Calculated properties

ReTiS$_3$Se (R3m, rhombohedral); r2SCAN+rVV10; formation energy per atom -0.89 eV atom⁻¹
Sn$_4$PdNi$_2$ (R$\bar{3}$m, rhombohedral); DFT (PBEsol); formation energy per atom -0.35 eV atom⁻¹
NiPtFe$_2$Si$_4$ (Amm2, orthorhombic); OFR2 (remark: doubtful: it includes the strain energy of another functional's geometry); formation energy per atom -0.35 eV atom⁻¹
Ga$_2$Cu$_3$Ti$_5$ (P3m1, trigonal); DFT (r2SCAN); formation energy per atom -0.03 eV atom⁻¹
NbSnPb$_2$O$_6$ (P4/mmm, tetragonal); MACE-MPA-0 (machine-learned potential); formation energy per atom -1.80 eV atom⁻¹
AlMg$_2$NaSe$_4$ (I$\bar{4}$2m, tetragonal); WC (remark: doubtful: it includes the strain energy of another functional's geometry); formation energy per atom -1.11 eV atom⁻¹
ZnRb$_2$Cl$_2$Br$_2$ (I4/mmm, tetragonal); hybrid DFT (HSE06) (remark: doubtful: it includes the strain energy of another functional's geometry); formation energy per atom -1.64 eV atom⁻¹
SnSc$_2$MgO$_6$ (P$\bar{6}$m2, hexagonal); DFT (r2SCAN); formation energy per atom -2.92 eV atom⁻¹
SnZnBa$_2$ (Imm2, orthorhombic); DFT (r2SCAN); formation energy per atom -0.47 eV atom⁻¹
Pb$_2$GeHgTe$_4$ (Cmmm, orthorhombic); DFT-LDA; formation energy per atom -0.19 eV atom⁻¹
Pb$_2$SnSr$_3$Ba$_3$Ge$_3$ (C2, monoclinic); GAM; formation energy per atom -0.23 eV atom⁻¹
AlGa$_5$P$_5$As (P3m1, trigonal); DFT (r2SCAN); formation energy per atom -0.53 eV atom⁻¹
NiPd$_2$Pt$_2$Co$_3$ (P$\bar{4}$m2, tetragonal); revTPSS (remark: doubtful: it includes the strain energy of another functional's geometry); formation energy per atom 0.00 eV atom⁻¹
Ga5Al3AsSb7 (Pmm2); LAK (remark: doubtful: it includes the strain energy of another functional's geometry); formation energy per atom -0.28 eV atom⁻¹
PtPd2In (P4/mmm); LAK; formation energy per atom -0.45 eV atom⁻¹
Mg2Y3Al (P-3m1); DFT (r2SCAN); formation energy per atom -0.26 eV atom⁻¹
Sn$_3$SeTe$_2$ (I4/mmm, tetragonal); DFT (r2SCAN); formation energy per atom -0.29 eV atom⁻¹
chlorogermane (Cmc2$_1$, orthorhombic); PET-OMat-S+D3(BJ) (machine-learned potential); formation energy per atom -0.28 eV atom⁻¹
InScLu$_2$N (P4/mmm, tetragonal); revTPSS; formation energy per atom -1.18 eV atom⁻¹
MoTiSe4 (Cmmm); r2SCAN+rVV10 (remark: doubtful: it includes the strain energy of another functional's geometry); formation energy per atom -0.70 eV atom⁻¹
Ti$_5$Se$_6$Te$_4$ (P$\bar{3}$m1, trigonal); r2SCAN+rVV10; formation energy per atom -1.11 eV atom⁻¹
Li$_6$W (Fm$\bar{3}$m, cubic); optB88-vdW (remark: doubtful: a missing or small moment may come from starting with too little spin, or none); formation energy per atom 0.71 eV atom⁻¹
GaVF$_3$ (Pm$\bar{3}$m, cubic); DFT (PBEsol); formation energy per atom -1.99 eV atom⁻¹
HfPb$_4$Ba$_2$O$_8$ (I4/mmm, tetragonal); vdW-DF-cx (remark: doubtful: it includes the strain energy of another functional's geometry); formation energy per atom -2.12 eV atom⁻¹